DFT results

Q: What does hybrid DFT (HSE06) give for C on Si's site next to a vacancy of N in beta-Si3N4 (space group P63/m) (on the N site with 3 Si neighbours at a mean 1.73 Å, net spin 1 μB at charge 0 and 0 μB at charge -1, in a metastable form at charge -1)?
A: The E(0/-1) - E_VBM is 4.02 eV and the E_CBM - E(0/-1) is 1.74 eV.

Q: What does rev-vdW-DF2 on r2SCAN+rVV10 geometries give for the reaction La-O + HBr → La-Br + H-O of one molecule with one La-O bond in La2Si2O7 (amorphous) (mean over 3 typical bonds) (remark: the same calculation in r2SCAN+rVV10 missed its lab check on reaction energies; a learned potential made the glass; the search is unsure in glasses with a metal; at some sites the attacked bond doesn't fully break; at some sites it includes a lasting rearrangement of the glass)?
A: The product-state energy with the free molecule plus empty glass as the zero of energy (negative = more stable) is 0.43 eV.

Task: estimate the hybrid DFT (HSE06) result for a defect pair of an In dopant on a Ga site and a Ga-site vacancy in β-Ga2O3 (charge -2, spin 1/2, on the Ga site with 4 O at a mean 1.84 Å and the Ga site with 6 O at a mean 2.00 Å, about Cs symmetry, nucleus: O with 2 Ga at 1.97 to 1.98 Å, with the most spin).
Answer: isotropic part of the ¹⁷O hyperfine tensor -46.7 MHz, anisotropic ¹⁷O hyperfine coupling constant b (A∥ = a + 2b) -135 MHz, nuclear quadrupole coupling constant of ¹⁷O -14.7 MHz, asymmetry parameter η 0.31, N↑ − N↓ in the atom's Voronoi cell 0.930 electrons and PAW-sphere s spin population of the atom 0.013 electrons

Q: What does LAK on r2SCAN geometries give for a Zn atom (bonded to 4 O at 1.95 to 2.07 Å) (the higher in coupling of 2 such) in amorphous In-Zn-O with In:Zn = 1:2 (defect-free, quenched sample 6) (remark: such values missed their lab check; a learned potential made the glass)?
A: The ⁶⁷Zn quadrupole coupling C_Q (eQV_zz/h) is 15.9 MHz.

Q: What does rev-vdW-DF2 give for cyclo[CH(SiCl)CHCHCHCH]* splitting into cyclo[CH(Si)CHCHCHCH]* and Cl* on Si-terminated HfSi(210) (lattice axes b < c < a) (remark: not checked against measurements)?
A: The reaction energy at infinite separation of the adsorbed species is 0.13 eV.

Q: What does r2SCAN molecular dynamics give for the recoil ejection of GaF from the surface of GaN (10-10) bearing one F on every topmost Ga atom and one H on every topmost N atom (kick along the outward normal to the group GaF as a whole, which has 3 Ga-N bonds to the surface and whose Ga lies 1.60 Å below the highest atom, 0.99 nm² cell at 0 K, one trajectory after a recoil of 11.17 eV)?
A: The rise in potential energy 11.8 fs into the simulation is 1.31 eV, the rise in potential energy 22.3 fs into the simulation is 3.30 eV, the rise in potential energy 35.8 fs into the simulation is 5.71 eV, the rise in potential energy 53.8 fs into the simulation is 7.17 eV, the rise in potential energy 77.8 fs into the simulation is 8.34 eV and the rise in potential energy 115.3 fs into the simulation is 8.34 eV.

Q: What does PBEsol ΔSCF on HSE06 geometries give for a Si atom (bonded to 1 O at 1.64 Å, 1 S at 2.03 Å and 2 Ge at 2.43 to 2.44 Å; bonded to the added S; at the Si0.75Ge0.25/SiO2 interface at the channel's lower face) at a Si dangling bond (backed by two Ge and one O) with added S (charge -1; 0.9 Å into the amorphous SiO2 from the Si0.75Ge0.25/SiO2 interface at the channel's lower face) in a stack of HfO2/SiO2 on (001) Si0.75Ge0.25 coherently strained to silicon (remark: atoms' shifts narrowly missed their lab check; one small model of the interface; the alloy is an ordered stand-in; the frozen core made Si's shifts 12% too large in test molecules)?
A: The Si 2p core-level shift (CLS) referenced to the same atom in the defect-free cell is -0.30 eV, the Si 2p core-level shift in the initial-state approximation, with respect to the same atom in the absence of the defect is -0.19 eV and the Si 2p chemical shift due to final-state effects, relative to the same atom in the defect-free system is -0.11 eV.

Q: What does DFT (r2SCAN) give for a Ga atom (bonded to 5 O; 3.16 Å from the defect) at an O vacancy with one H 3.4 Å away (charge -1; as H on metal; the missing O was bonded to 2 Ga and 2 Zn; the metals nearest to the vacant site are Zn at 1.3 Å, Zn at 1.6 Å, Ga at 2.3 Å, In at 2.8 Å and Ga at 3.2 Å) in non-crystalline InGaZnO4 formed by cooling at 3 kelvin per picosecond (remark: such values missed their lab check; a learned potential made the glass; it may ionize in a larger cell; metals trap two of the electrons, and in HSE06 such forms are almost never as stable as charge +1)?
A: The nuclear quadrupole coupling constant C_Q of ⁷¹Ga is -10.0 MHz and the electric field gradient asymmetry parameter is 0.16.